Simulation summary

ωB97X-D3(BJ) run on gaseous Al(SiMe3)Cl⁺, singlet, rearranged, cation of: chloro(trimethylsilyl)aluminium finished: zero-point energy EZP = 3.097 eV
ωB97X-D3(BJ) run on gaseous Te(tBu)2⁻, doublet, in loosely held pieces, anion of: bis(tert-butyl)tellurium finished: zero-point energy EZP = 6.499 eV